## monoclinic RuO₃ [P2₁/c, #14]
r²SCAN+rVV10 results
theoretical density: 5.59 g cm⁻³
E_compound − E_competing phases: 32 meV per atom
atomization energy per atom: 4.73 eV per atom
electronic density of states at the Fermi level N(EF): 0.10 per eV per atom

## orthorhombic BiGa₃O₆ [P2₁2₁2₁, #19], spin-paired calculation
r²SCAN+U+rVV10 results
theoretical density: 7.79 g cm⁻³

## orthorhombic CoPdGe [Cmcm, #63]
DFT (r2SCAN) results
theoretical density: 9.60 g cm⁻³
atomization energy per atom: 4.44 eV per atom
electronic density of states at the Fermi level N(EF): 0.206 per eV per atom

## hexagonal Mo₃PN₄ [P-6m2, #187]
r²SCAN+rVV10 results
theoretical density: 7.01 g cm⁻³
E_compound − E_competing phases: 68 meV per atom
atomization energy per atom: 5.66 eV per atom
electronic density of states at the Fermi level N(EF): 0.33 per eV per atom

## orthorhombic Cu₄WO₅ [Pma2, #28]
DFT (r2SCAN) results
theoretical density: 6.63 g cm⁻³
E_compound − E_competing phases: 37 meV per atom
atomization energy per atom: 4.97 eV per atom

## orthorhombic MoCrGe₄ [F222, #22]
DFT (PBEsol) results
theoretical density: 8.49 g cm⁻³
E_compound − E_competing phases: 127 meV per atom
electronic density of states at the Fermi level N(EF): 0.32 per eV per atom

## monoclinic MgTaO [Cm, #8]
DFT (r2SCAN) results
theoretical density: 9.95 g cm⁻³
E_compound − E_competing phases: 48 meV per atom

## monoclinic Sc₂Re [Pm, #6]
DFT (r2SCAN) results
theoretical density: 7.33 g cm⁻³
E_compound − E_competing phases: 44 meV per atom
atomization energy per atom: 5.35 eV per atom
electronic density of states at the Fermi level N(EF): 0.77 per eV per atom

## cubic LiV₃Rh₄Sb₄ [P-43m, #215]
DFT (r2SCAN) results
theoretical density: 8.01 g cm⁻³
atomization energy per atom: 4.48 eV per atom

## orthorhombic Na₄Li₂Cu₄SiTe₇ [C222₁, #20]
HSEsol results
theoretical density: 5.00 g cm⁻³
E_compound − E_competing phases: 51 meV per atom

## Zn3MnVN4 [P-4]
DFT (r2SCAN) results
theoretical density: 5.60 g cm⁻³
E_compound − E_competing phases: 93 meV per atom
atomization energy per atom: 3.93 eV per atom
electronic density of states at the Fermi level N(EF): 0.15 per eV per atom

## trigonal Rb₃Y(AsO₄)₂ [P-3m1, #164]
DFT (r2SCAN) results
theoretical density: 4.28 g cm⁻³
E_compound − E_competing phases: 7 meV per atom
atomization energy per atom: 4.70 eV per atom

## tetragonal GaSn₂Sb [P-42₁m, #113]
r²SCAN+rVV10 results
theoretical density: 5.63 g cm⁻³
atomization energy per atom: 3.26 eV per atom
electronic density of states at the Fermi level N(EF): 0.005 per eV per atom

## cubic LaSc(BH₄)₆ [Fm-3, #202]
DFT (r2SCAN) results
theoretical density: 1.35 g cm⁻³
E_compound − E_competing phases: -1 meV per atom
atomization energy per atom: 3.47 eV per atom

## HfZrSn2O6 [R-3m]
r²SCAN+rVV10 results
theoretical density: 7.24 g cm⁻³
E_compound − E_competing phases: 283 meV per atom
atomization energy per atom: 6.27 eV per atom

## Ba5TeS4 [R-3m]
r²SCAN+rVV10 results
theoretical density: 4.52 g cm⁻³
E_compound − E_competing phases: 19 meV per atom
atomization energy per atom: 4.94 eV per atom

## monoclinic PtWCl₆ [C2/m, #12]
r²SCAN+rVV10 results
theoretical density: 5.06 g cm⁻³
E_compound − E_competing phases: 83 meV per atom
atomization energy per atom: 3.69 eV per atom

## tetragonal In₅Ge₃ [P-4m2, #115]
DFT (PBEsol) results
theoretical density: 6.62 g cm⁻³
electronic density of states at the Fermi level N(EF): 0.33 per eV per atom

## orthorhombic Ti₂PN [Pbcm, #57]
r²SCAN+rVV10 results
theoretical density: 4.56 g cm⁻³
E_compound − E_competing phases: 103 meV per atom
atomization energy per atom: 6.12 eV per atom
electronic density of states at the Fermi level N(EF): 0.54 per eV per atom

## tetragonal CsV₂Se₂ [I4/mmm, #139]
r²SCAN+rVV10 results
theoretical density: 5.63 g cm⁻³
E_compound − E_competing phases: 65 meV per atom
atomization energy per atom: 4.18 eV per atom
electronic density of states at the Fermi level N(EF): 0.18 per eV per atom

## tetragonal NaBiCu₂F₈ [I422, #97]
r²SCAN+U results
theoretical density: 5.53 g cm⁻³
E_compound − E_competing phases: -8 meV per atom

## monoclinic Bi₂SbSe₅ [P2/m, #10]
r²SCAN+rVV10 results
theoretical density: 6.65 g cm⁻³
E_compound − E_competing phases: 27 meV per atom
atomization energy per atom: 3.01 eV per atom
electronic density of states at the Fermi level N(EF): 0.04 per eV per atom

## Cu2FeF6 [P-1]
r²SCAN+U results
theoretical density: 4.68 g cm⁻³
E_compound − E_competing phases: 18 meV per atom

## tetragonal WMoSi₄ [P4/mmm, #123]
DFT (r2SCAN) results
theoretical density: 8.11 g cm⁻³
E_compound − E_competing phases: 0 meV per atom
atomization energy per atom: 5.77 eV per atom
electronic density of states at the Fermi level N(EF): 0.07 per eV per atom

## tetragonal MnF₄ [I4₁md, #109]
r²SCAN+U results
theoretical density: 3.81 g cm⁻³
E_compound − E_competing phases: -103 meV per atom

## triclinic FeO(OH)·H₂O [P1, #1]
r²SCAN+U+rVV10 results
theoretical density: 3.21 g cm⁻³
E_compound − E_competing phases: 109 meV per atom
experiment: Fe(OH)3 (monoclinic): density 3.12 g/cm³ (298 K)

## tetragonal BaCo₂O₄ [I4₁/a, #88]
DFT (r2SCAN) results
theoretical density: 5.68 g cm⁻³
E_compound − E_competing phases: 107 meV per atom
atomization energy per atom: 4.99 eV per atom

## orthorhombic La₂Fe₃Ga₉ [Cmcm, #63]
DFT (r2SCAN) results
theoretical density: 7.26 g cm⁻³
E_compound − E_competing phases: 118 meV per atom
atomization energy per atom: 3.71 eV per atom
electronic density of states at the Fermi level N(EF): 0.40 per eV per atom

## triclinic LiCr₅Si₈O₂₄ [P-1, #2]
r²SCAN+U+rVV10 results
theoretical density: 3.35 g cm⁻³
E_compound − E_competing phases: 49 meV per atom

## orthorhombic AlSnAsO₄ [Pmc2₁, #26]
r²SCAN+rVV10 results
theoretical density: 5.16 g cm⁻³
E_compound − E_competing phases: 88 meV per atom
atomization energy per atom: 5.20 eV per atom

## Al3Si [P4/mmm]
DFT (r2SCAN) results
theoretical density: 2.85 g cm⁻³
E_compound − E_competing phases: 225 meV per atom
atomization energy per atom: 3.64 eV per atom
electronic density of states at the Fermi level N(EF): 0.38 per eV per atom

## orthorhombic MnCrBO₄ [Pnma, #62]
r²SCAN+U results
theoretical density: 4.44 g cm⁻³
E_compound − E_competing phases: 11 meV per atom